Formula  Symmetry  Functional  Result
tetragonal Rh₄LaCaGe₄  P4/mmm, No. 123  r²SCAN  resistivity times mean free path along worst axis 21.7 ×10⁻¹⁶ Ω m²
Ni2Rh2IrPt2  C2/m  r²SCAN  resistivity times mean free path along worst axis 10.7 ×10⁻¹⁶ Ω m²; spin polarisation of current -36 %
rhombohedral ZnCuPt₂Sc₄  R3̄m, No. 166  r²SCAN  resistivity times mean free path along worst axis 12.3 ×10⁻¹⁶ Ω m²
tetragonal Zn₄Pt₅Zr  P4/mmm, No. 123  r²SCAN  resistivity times mean free path along worst axis 21.2 ×10⁻¹⁶ Ω m²; spin polarisation of current 5 %
hexagonal Ta₄ZrS₈  P6₃/mmc, No. 194  r²SCAN  resistivity times mean free path along worst axis 486 ×10⁻¹⁶ Ω m²
tetragonal ZnIr₅Mg₂P₂  P4/mbm, No. 127  r²SCAN  resistivity times mean free path along worst axis 34.6 ×10⁻¹⁶ Ω m²
monoclinic IrRuLa₄  C2/c, No. 15  r²SCAN  resistivity times mean free path along worst axis 44.5 ×10⁻¹⁶ Ω m²
tetragonal Al₄Ga₃MgBa₂  P4̄m2, No. 115  r²SCAN  resistivity times mean free path along worst axis 122 ×10⁻¹⁶ Ω m²
tetragonal GdRaB₁₂  P4/mmm, No. 123  r²SCAN  resistivity times mean free path along worst axis 63.0 ×10⁻¹⁶ Ω m²
rhombohedral Ga₂ZnIrSc₄  R3̄m, No. 166  r²SCAN  resistivity times mean free path along worst axis 22.1 ×10⁻¹⁶ Ω m²
tetragonal Al₄CuPt₃Sr₂  P4̄m2, No. 115  r²SCAN  resistivity times mean free path along worst axis 29.2 ×10⁻¹⁶ Ω m²
Lu3Ge4  Cmcm  r²SCAN  resistivity times mean free path along worst axis 35.1 ×10⁻¹⁶ Ω m²
orthorhombic IrBi₂AgO₈  Cmmm, No. 65  r²SCAN  resistivity times mean free path along worst axis 77.0 ×10⁻¹⁶ Ω m²
Sc8As3PS4  R-3m  r²SCAN  resistivity times mean free path along worst axis 16.1 ×10⁻¹⁶ Ω m²
orthorhombic Fe₂CaB₆  Immm, No. 71  r²SCAN  resistivity times mean free path along worst axis 44.5 ×10⁻¹⁶ Ω m²
Ti4TaRh3  P4/mmm  r²SCAN  resistivity times mean free path along worst axis 23.7 ×10⁻¹⁶ Ω m²
rhombohedral Zr₄ScSe₈  R3̄m, No. 166  r²SCAN  resistivity times mean free path along worst axis 55.6 ×10⁻¹⁶ Ω m²
orthorhombic AlHfB₄  Immm, No. 71  r²SCAN  resistivity times mean free path along worst axis 18.9 ×10⁻¹⁶ Ω m²
tetragonal praseodymium monoarsenide (PrAs)  P4/mmm, No. 123  r2SCAN+rVV10  resistivity times mean free path along worst axis 49.3 ×10⁻¹⁶ Ω m²
rhombohedral ZnRhNiBa  R3m, No. 160  r²SCAN  resistivity times mean free path along worst axis 55.3 ×10⁻¹⁶ Ω m²; spin polarisation of current 35 %
tetragonal ZnRu₅Zr₂B₂  P4/mbm, No. 127  r²SCAN  resistivity times mean free path along worst axis 17.2 ×10⁻¹⁶ Ω m²
rhombohedral Al₂Ni₁₅Ca₂  R3̄m, No. 166  r²SCAN  resistivity times mean free path along worst axis 15.2 ×10⁻¹⁶ Ω m²; spin polarisation of current 58 %
orthorhombic Sn₈CuLa₄  Pmm2, No. 25  r²SCAN  resistivity times mean free path along worst axis 83.2 ×10⁻¹⁶ Ω m²
Ca2PdScO6  P21/c  r²SCAN  resistivity times mean free path along worst axis 62.1 ×10⁻¹⁶ Ω m²; spin polarisation of current -100 %